1. ordered Sn$_{0.5}$Ge$_{0.5}$ (space group Cm), -0.5% biaxial strain in the (001) plane: DFT-PBE DOS near E$_F$ (about ±0.2 eV) 0.430 states/eV per atom, strain energy 0.486 meV/atom, mean in-plane stress (negative in compression) -0.520 GPa
2. AlB3N4 (space group R3m), at 3 GPa: GFN1-xTB (tight binding) effective mass of electrons 1.76 m_e
3. GaAl$_5$As$_6$ (space group Pmm2), +1.5% biaxial strain in the (001) plane: DFT-PBE calculated lowest direct band-gap energy E$_{dir}$ 1.223 eV
4. LaScO3 (space group P3m1): DFT (LDA) effective mass of electrons 1.01 m_e
5. HfSSe (space group P3m1), +2% biaxial strain in the (0001) plane: optB88-vdW lowest Γ-point phonon frequency excluding acoustic modes (imaginary reported as negative) 107.7 cm-1
6. Ba2BiTaO6 (space group Pmm2), +4.5% biaxial strain in the (001) plane: DFT-PBE strain energy 15.01 meV/atom, mean in-plane stress (negative in compression) 2.718 GPa
7. ordered Zr$_{0.25}$Ti$_{0.75}$Si$_{0.5}$Ge$_{0.5}$ (space group Pm): PET-OMAD-S (machine-learned potential) mean atomic volume 16 Å³ per atom
8. LaScGa$_2$O$_6$ (space group I-42m): SevenNet-l3i5 (machine-learned potential) (remark: without LO-TO splitting) highest-frequency Γ mode without LO–TO splitting 717 cm-1